1. Ru2Pt3Ag (P4/mmm): DFT (LDA) DOS near EF (about ±0.2 eV) 1.253 states/eV per atom
2. Sc-Pt-Rh-In compound ScPtRhIn (F-43m, no. 216): HSE12 DOS near EF (about ±0.2 eV) 0.559 states/eV per atom, average Fermi velocity 6.265 10⁵ m/s
3. ordered Mo₀.₂₅W₀.₇₅N (Amm2, no. 38): vdW-DF-cx DOS near EF (about ±0.2 eV) 0.501 states/eV per atom
4. Ti-Ta-Nb-Ir compound TiTaNbIr (F-43m, no. 216), -1.5% biaxial strain in the (001) plane: WC DOS near EF (about ±0.2 eV) 0.717 states/eV per atom, average Fermi velocity 3.720 10⁵ m/s, E_strained − E_unstrained 8.631 meV per atom, average of the two in-plane principal stresses (tension taken as positive) -5.998 GPa
5. Ni-Au-Bi compound NiAuBi₃ (P2₁/m, no. 11), +2.25% shear strain between [010] and [001]: DFT-r2SCAN DOS near EF (about ±0.2 eV) 0.426 states/eV per atom, E_strained − E_unstrained 0.323 meV per atom, shear stress τ 0.214 GPa
6. CoPt2Ni (P4/mmm): r²SCAN+SOC DOS near EF (about ±0.2 eV) 0.910 states/eV per atom, largest local magnetic moment (spin contribution) 2.183 μB, maximum absolute site-resolved orbital moment m_orb 0.086 μB
7. Ni2CuSn (I-4m2): r²SCAN+rVV10 DOS near EF (about ±0.2 eV) 0.565 states/eV per atom, average Fermi velocity 5.606 10⁵ m/s, polarization-averaged intraband plasma energy 6.304 eV, ωp (basal plane) 6.224 eV, free-carrier plasma energy in the c direction 6.461 eV, direction-averaged ρλ 7.386 10⁻¹⁶ Ω m²
8. RuNi2Ge4 (R-3m): BEEF-vdW DOS near EF (about ±0.2 eV) 0.525 states/eV per atom
9. vanadium ruthenium germanide VRuGe (P-6m2, no. 187): DFT-HSE06 DOS near EF (about ±0.2 eV) 0.465 states/eV per atom, average Fermi velocity 5.774 10⁵ m/s, Voigt–Reuss–Hill shear modulus 72.53 GPa, polycrystalline Young's modulus (Hill) 197.2 GPa, elastic modulus C11 411.3 GPa, elastic modulus C12 291.9 GPa
10. Y-Pd-Ag compound Y₃PdAg₂ (P4/mmm, no. 123), on the lattice of Y3PdZn2: DFT-r2SCAN DOS near EF (about ±0.2 eV) 0.669 states/eV per atom
11. Ta-Zr-W-Mo compound TaZr₂W₂Mo (Amm2, no. 38): r²SCAN+SOC DOS near EF (about ±0.2 eV) 0.990 states/eV per atom
12. TiV2C2 (R-3m): AM05 DOS near EF (about ±0.2 eV) 0.361 states/eV per atom
13. Ta-Ru compound Ta₂Ru (P4/mmm, no. 123): DFT (LDA) DOS near EF (about ±0.2 eV) 0.800 states/eV per atom
14. Ir-Ag-Sn compound IrAgSn₄ (P4/mmm, no. 123): DFT (LDA) DOS near EF (about ±0.2 eV) 0.428 states/eV per atom
15. ordered RhZn₀.₅Mg₀.₅ (P4/mmm, no. 123): AM05 DOS near EF (about ±0.2 eV) 0.790 states/eV per atom, average Fermi velocity 4.281 10⁵ m/s
16. Ti6PdSn (Pm-3): DFT-PBEsol (remark: doubtful: the average over energy may be far from the value at the Fermi level itself, and can even change the other way) DOS near EF (about ±0.2 eV) 1.139 states/eV per atom
17. Zr-Co-Pt-Zn compound ZrCoPtZn (F-43m, no. 216), on the lattice of ZrCoNiZn: MS-B86bl DOS near EF (about ±0.2 eV) 0.284 states/eV per atom, average Fermi velocity 4.862 10⁵ m/s, spin polarisation near the Fermi level 88.08 %, largest local magnetic moment (spin contribution) 1.212 μB
18. Ru4GeSi (P4/mmm): DFT-HSE06 DOS near EF (about ±0.2 eV) 0.906 states/eV per atom
19. In-Cu-Sn compound InCu₄Sn (F-43m, no. 216): DFT (LDA) DOS near EF (about ±0.2 eV) 0.230 states/eV per atom
20. TaNb2C2 (R-3m): DFT-r2SCAN DOS near EF (about ±0.2 eV) 0.337 states/eV per atom, polarization-averaged intraband plasma energy 5.054 eV, ωp (basal plane) 4.550 eV, free-carrier plasma energy in the c direction 5.934 eV, direction-averaged ρλ 12.90 10⁻¹⁶ Ω m², ab-plane ρ × λ 15.27 10⁻¹⁶ Ω m²
21. europium gold germanide EuAuGe (P-6m2, no. 187): optB86b-vdW+U (remark: doubtful) DOS near EF (about ±0.2 eV) 0.363 states/eV per atom
22. HfIrAuIn (F-43m), on the lattice of HfIrCuIn: DFT (LDA) DOS near EF (about ±0.2 eV) 0.527 states/eV per atom, average Fermi velocity 5.410 10⁵ m/s
23. PtPdIn (C2/m): optB88-vdW DOS near EF (about ±0.2 eV) 0.323 states/eV per atom
24. Sc-Hf compound ScHf₅ (P-62m, no. 189): LAK DOS near EF (about ±0.2 eV) 0.601 states/eV per atom